First-principles data

Al$_{3}$EuMg (I-4m2, #119) by r2SCAN meta-GGA → c$_{13}$ 31.47 GPa, c$_{33}$ 119.3 GPa, c$_{44}$ 49.60 GPa, maximum atom-resolved spin moment 6.501 μ_B, VRH Poisson's ratio 0.197, aggregate compressional wave velocity V$_{P}$ 5.395 km s⁻¹
Zr4VGe3 (I4/mcm) by r2SCAN meta-GGA → enthalpy of formation -0.77 eV per atom
Ca2AgGe2 (C2/m) by MACE-MPA-0 (machine-learned potential) → volume 23.4 Å³ per atom
CoGe$_{2}$Ir$_{3}$ (P-6m2, #187), at 6 GPa by PET-OMAD-S (machine-learned potential) → volume 13.2 Å³ per atom
Mn$_{4}$PdPt (Amm2, #38) by DFT (PBEsol) (remark: doubtful) → density of states N(E) averaged over approximately E$_{F}$ ± 0.2 eV 1.055 states/eV per atom, spin polarization P close to the Fermi level 13.46 %, maximum atom-resolved spin moment 2.435 μ_B
As$_{2}$Ba$_{3}$Sb (P-62m, #189), -2.4% biaxial strain in the (10-10) plane by PET-OMat-S (machine-learned potential) → strain energy per atom 5.926 meV/atom, ⟨σ$_{∥}$⟩ (tension positive) -1.081 GPa
AgLuSSe$_{2}$Sr (Cmcm, #63) by r2SCAN meta-GGA → volume 24.0 Å³ per atom
Ag$_{4}$CuMo$_{3}$ (P2/m, #10) by EAM (force field) (remark: doubtful: it relaxed to a cell whose proportions differ from the given one's by over 8%; without LO-TO splitting) → top zone-centre optical mode 202 cm⁻¹